{"formula": "IrZnIn2", "sg": "P63/mmc", "xc": "PET-OMAD-S (machine-learned potential)", "elastic constant C44 [GPa]": 35.18, "Poisson's ratio (Hill average)": 0.349, "longitudinal speed of sound in a polycrystal [km/s]": 4.015, "transverse speed of sound in a polycrystal [km/s]": 1.935, "elastic Debye temperature [K]": 246.4}
{"formula": "Cs2SCl6", "sg": "Fm-3m", "xc": "GGA-PBEsol", "elastic constant C44 [GPa]": 7.70, "Poisson's ratio (Hill average)": 0.266, "longitudinal speed of sound in a polycrystal [km/s]": 2.528, "transverse speed of sound in a polycrystal [km/s]": 1.428, "elastic Debye temperature [K]": 153.7}
{"formula": "Al3B3P4As2", "sg": "P3m1", "xc": "PET-OMAD-S (machine-learned potential)", "elastic constant C44 [GPa]": 48.82, "Poisson's ratio (Hill average)": 0.266, "Vickers hardness (empirical estimate) [GPa]": 8.306, "longitudinal speed of sound in a polycrystal [km/s]": 7.290, "transverse speed of sound in a polycrystal [km/s]": 4.114, "elastic Debye temperature [K]": 535.4}
{"formula": "PtGaGe", "sg": "F-43m", "xc": "LDA", "elastic constant C44 [GPa]": 30.76, "Poisson's ratio (Hill average)": 0.413, "longitudinal speed of sound in a polycrystal [km/s]": 4.037, "transverse speed of sound in a polycrystal [km/s]": 1.552, "elastic Debye temperature [K]": 203.1}
{"formula": "Ta2Ti2CN", "sg": "P3m1", "xc": "PET-OMAD-S (machine-learned potential)", "remark": "doubtful: the cell is unstable against strain in DFT", "elastic constant C44 [GPa]": 65.87, "Poisson's ratio (Hill average)": 0.297, "longitudinal speed of sound in a polycrystal [km/s]": 5.446, "transverse speed of sound in a polycrystal [km/s]": 2.928, "elastic Debye temperature [K]": 414.7}
{"formula": "LaIrAl6", "sg": "P4/mmm", "xc": "PET-OMAD-S (machine-learned potential)", "elastic constant C44 [GPa]": 49.14, "Poisson's ratio (Hill average)": 0.284, "longitudinal speed of sound in a polycrystal [km/s]": 5.166, "transverse speed of sound in a polycrystal [km/s]": 2.838, "elastic Debye temperature [K]": 352.3}
{"formula": "Zn6S5Te", "sg": "P3m1", "xc": "PET-OMat-S (machine-learned potential)", "elastic constant C44 [GPa]": 25.45, "Poisson's ratio (Hill average)": 0.287, "longitudinal speed of sound in a polycrystal [km/s]": 4.748, "transverse speed of sound in a polycrystal [km/s]": 2.596, "elastic Debye temperature [K]": 309.3}
{"formula": "Ru6ZnGaSn4", "sg": "P6/mmm", "xc": "MACE-MPA-0 (machine-learned potential)", "elastic constant C44 [GPa]": 46.27, "Poisson's ratio (Hill average)": 0.402, "longitudinal speed of sound in a polycrystal [km/s]": 4.364, "transverse speed of sound in a polycrystal [km/s]": 1.769, "elastic Debye temperature [K]": 224.0}